At the r2SCAN level, orthorhombic Sr₄RhNbO₈ (Cmmm) shows a K/G of 1.88, a longitudinal wave speed cL of 6.51 km/s, a transverse sound velocity of 3.63 km/s, an average sound velocity of 4.05 km/s, a characteristic Debye temperature Θ of 499 K and a minimal lattice thermal conductivity (k_min) of 1.3 W/mK.